Calculations on ordered Zr₀.₅Hf₀.₅O₂ (P4̄m2, No. 115) with PW91 yield a ΔH_f of -3.57 eV/atom.

With DFT (PBEsol), we obtain for tungsten manganese cobalt phosphide (W₃MnCo₄P₄) (Pm, No. 6) (+1.6% (010) biaxial strain) a near-Fermi-level density of states (DOS, window half-width ≈ 0.4 eV) of 0.723 states/eV per atom, a spin polarisation near the Fermi level of -2.67 %, a largest on-site spin moment of 2.740 μ_B and a strain energy of 4.645 meV per atom.